## R-3m Ba3As2O8(0001) on I-42d CuInSe2(103), fit 3
r²SCAN+rVV10 results
work of separation: 0.450 J/m²
shortest distance across: 2.17 Å
interface dipole: -2.56 eV

## cubic Cu3Au(100) with a cubic Fe4N(100) overlayer, fit 2
r²SCAN+rVV10 results
work of separation: 4.72 J/m²
shortest distance across: 2.53 Å
contact potential: -0.197 eV

## InSe(0001) [P63/mmc] with a trigonal MgCl2(0001) overlayer
r²SCAN+rVV10 results
work of separation: 0.177 J/m²
shortest distance across: 3.59 Å
interface dipole: -0.0605 eV

## hexagonal MoTe2(0001) with an orthorhombic SrY2O4(100) overlayer
r²SCAN+rVV10 results
work of separation: 0.367 J/m²
shortest distance across: 3.38 Å
interface dipole: -0.389 eV

## Ccce AuSn4(010) on Fm-3m TiN(100)
r²SCAN+rVV10 results
work of separation: 0.956 J/m²
shortest distance across: 2.92 Å
contact potential: 1.59 eV

## Mo(110)/BaF2(111) (fluorite structure) interface
r²SCAN+rVV10 results
remark: this method failed a lab check: a work of adhesion's change between two substrates
work of separation: 0.690 J/m²
work of adhesion (at most twice the metal's surface energy): 0.686 J/m²
contact angle: 143 degrees

## trigonal CaZn2As2(0001) with a rhombohedral PtTe(0001) overlayer
r²SCAN+rVV10 results
remark: this method failed a lab check: work of separation
work of separation: 0.835 J/m²

## SiO2(101) [I-42d] with an orthorhombic SrCaSi(100) overlayer
r²SCAN+rVV10 results
work of separation: 1.28 J/m²
shortest distance across: 2.23 Å
interface dipole: -2.13 eV

## tetragonal In(110) with a hexagonal LaZn5(10-10) overlayer
r²SCAN+rVV10 results
work of separation: 1.71 J/m²
shortest distance across: 2.78 Å
contact potential: -0.949 eV

## NaTaCl6 bilayer
r²SCAN+rVV10 results
work of separation: 0.219 J/m²
shear stiffness: 15.0 GPa/nm
gap between the layers' outermost nuclei: 0.130 Å

## tetragonal SnO2(100) with an orthorhombic Na2S5(110) overlayer
r²SCAN+rVV10 results
work of separation: 0.616 J/m²
shortest distance across: 2.16 Å
interface dipole: -1.73 eV

## cubic RbGeI3(110) with a cubic ZnTe(110) overlayer
r²SCAN+rVV10 results
work of separation: 0.231 J/m²
shortest distance across: 2.94 Å
interface dipole: 0.551 eV

## hexagonal WN(0001) with a hexagonal Mo2GaC(0001) overlayer, fit 3
r²SCAN+rVV10 results
work of separation: 6.65 J/m²
shortest distance across: 2.53 Å
contact potential: -0.437 eV

## orthorhombic Ag3AsS4(010) with a tetragonal CaMoO4(112) overlayer
r²SCAN+rVV10 results
work of separation: 0.486 J/m²
shortest distance across: 2.53 Å
interface dipole: -0.103 eV

## cubic SrHg(100) with a cubic Ni(100) overlayer
r²SCAN+rVV10 results
work of separation: 2.58 J/m²
shortest distance across: 2.47 Å
contact potential: 1.15 eV

## orthorhombic Ca2SiO4(100) with a hexagonal PdTe(10-10) overlayer
r²SCAN+rVV10 results
remark: this method failed a lab check: work of separation
work of separation: 0.463 J/m²

## rhombohedral IrF3(01-12) with an orthorhombic Ca3Ti2O7(110) overlayer
r²SCAN+rVV10 results
work of separation: 1.91 J/m²
shortest distance across: 2.00 Å
interface dipole: -2.56 eV

## orthorhombic YScO3(001) with a trigonal Ta2C(01-11) overlayer
r²SCAN+rVV10 results
remark: this method failed a lab check: work of separation
work of separation: 2.11 J/m²

## Pm-3m LuPd(111) on P6/mmm TiB2(0001), fit 3
r²SCAN+rVV10 results
work of separation: 4.60 J/m²
shortest distance across: 2.28 Å
contact potential: -2.31 eV

## cubic CuI(110) with a cubic HfO2(110) overlayer
r²SCAN+rVV10 results
work of separation: 0.636 J/m²
shortest distance across: 1.84 Å
interface dipole: -2.38 eV

## hexagonal GaN(10-10) with an orthorhombic Ba3P4(010) overlayer
r²SCAN+rVV10 results
work of separation: 1.02 J/m²
shortest distance across: 2.45 Å
interface dipole: -1.43 eV

## tetragonal CaHBr(001) with a tetragonal LaOCl(001) overlayer
r²SCAN+rVV10 results
work of separation: 0.173 J/m²
shortest distance across: 3.40 Å
interface dipole: 0.103 eV

## cubic HfPdSn(110) with a hexagonal Zr5Si3(10-10) overlayer
r²SCAN+rVV10 results
remark: this method failed a lab check: work of separation
work of separation: 3.46 J/m²

## tetragonal Cu2ZnSnS4(100) with a tetragonal BiOCl(001) overlayer
r²SCAN+rVV10 results
work of separation: 0.220 J/m²

## Im-3m Na(110) on Fm-3m Ni(111), fit 2
r²SCAN+rVV10 results
work of separation: 1.62 J/m²
shortest distance across: 2.75 Å
contact potential: -1.93 eV

## TiN(001)/Al2O3(11−20) (corundum structure) interface
r²SCAN+rVV10 results
remark: this method failed a lab check: a work of adhesion's change between two substrates
work of separation: 0.930 J/m²
work of adhesion (at most twice the metal's surface energy): 0.934 J/m²
contact angle: 118 degrees

## P-4m2 InGaP2(001) [zincblende (100)] on Cmc21 Ca3Ti2O7(100)
r²SCAN+rVV10 results
work of separation: 1.24 J/m²
shortest distance across: 1.90 Å
interface dipole: 2.53 eV

## Fd-3m Lu2Ti2O7(110) on P4mm BaTiO3(110)
r²SCAN+rVV10 results
work of separation: 1.35 J/m²
shortest distance across: 1.82 Å
interface dipole: -0.315 eV

## hexagonal Ti5Si3(10-10) with a cubic Cr(110) overlayer
r²SCAN+rVV10 results
work of separation: 4.72 J/m²
shortest distance across: 2.37 Å
contact potential: 0.0475 eV

## orthorhombic Cs2S(001) with a hexagonal C(0001) overlayer
r²SCAN+rVV10 results
remark: this method failed a lab check: work of separation
work of separation: 0.279 J/m²

## F-43m GaP(100) on I41/a CaMoO4(001)
r²SCAN+rVV10 results
work of separation: 0.890 J/m²
shortest distance across: 2.01 Å
interface dipole: 0.472 eV

## orthorhombic AlInN2(010) [wurtzite (10-10)] with a monoclinic BiO2(100) overlayer, fit 2
r²SCAN+rVV10 results
work of separation: 1.13 J/m²
shortest distance across: 2.10 Å
interface dipole: -1.41 eV